{"formula": "Ga8S3Se5", "sg": "P3m1", "xc": "MACE-MPA-0+D3(BJ) (machine-learned potential)", "incompressibility [GPa]": 38}